Computed values

GaN (space group P63mc) doped with 2.7×10²¹ cm⁻³ Si (6.25% of the N sublattice), non-SOC calculation, ordered array of neutral impurities, host at its undoped r2SCAN lattice constants / HSE06 on r2SCAN geometries (remark: not checked against measurements; the valence band edge is ill-defined) / calculated mean energy of the third-lowest minority-spin impurity band in the gap (above the valence band edge): 2.11 eV / calculated bottom of the third-lowest minority-spin impurity band in the gap (above the valence band edge): 1.23 eV / calculated top of the third-lowest minority-spin impurity band in the gap (above the valence band edge): 2.78 eV / filling of the third-lowest minority-spin impurity band in the gap: 22 % / share on Si of the third-lowest minority-spin impurity band in the gap: 27 % / share on Si's neighbors of the third-lowest minority-spin impurity band in the gap: 34 %
4H-SiC (P63mc) with a substitutional Al concentration of 1.3×10²¹/cm³ (2.78% of C lattice sites), periodic supercell, dopant charge state q = 0, k site next to 4 Si, undoped r2SCAN cell parameters, site point group 3m, SOC not included / HSE06 on r2SCAN geometries (remark: not checked against measurements; another form is close in energy, and other methods may prefer it) / calculated mean energy of the third-lowest minority-spin impurity band in the gap (above the valence band edge): 2.17 eV / calculated bottom of the third-lowest minority-spin impurity band in the gap (above the valence band edge): 2.10 eV / calculated top of the third-lowest minority-spin impurity band in the gap (above the valence band edge): 2.35 eV / filling of the third-lowest minority-spin impurity band in the gap: 25 % / share on Al of the third-lowest minority-spin impurity band in the gap: 20 % / share on Al's neighbors of the third-lowest minority-spin impurity band in the gap: 32 %
4H-SiC (P63mc) with a substitutional Bi concentration of 3.0×10²¹/cm³ (6.25% of C lattice sites), r2SCAN cell dimensions of the dopant-free crystal, periodic neutral dopants, h site 4-fold coordinated by Si, local point group 3m, spin-orbit effects excluded / TASK on r2SCAN geometries (remark: not checked against measurements; another form is close in energy, and other methods may prefer it; the valence band edge is ill-defined) / calculated mean energy of the third-lowest minority-spin impurity band in the gap (above the valence band edge): 2.00 eV / calculated bottom of the third-lowest minority-spin impurity band in the gap (above the valence band edge): 1.76 eV / calculated top of the third-lowest minority-spin impurity band in the gap (above the valence band edge): 2.52 eV / filling of the third-lowest minority-spin impurity band in the gap: 29 % / share on Bi of the third-lowest minority-spin impurity band in the gap: 34 % / share on Bi's neighbors of the third-lowest minority-spin impurity band in the gap: 22 %